Computed values

low-cristobalite SiO₂(101) (single-silanol coverage: 4.9 nm⁻²), loss peak (mostly the O-H stretch of weakly hydrogen-bonded OH bonded to Si; the higher in wavenumber of 2 such) in the infrared difference spectrum (after less before, reacting groups only, field normal to the surface, 20 cm-1 line width) of the step O-MoOCl3* + H → O-MoOCl2* + HCl (earlier: MoOCl4 binds at O-H and loses Cl as HCl), 1.6 nm² per periodic cell
functional: r2SCAN+rVV10
remark: such values missed their lab check in r2SCAN+rVV10; the product may have lower forms
wave number (harmonic): 3790 cm-1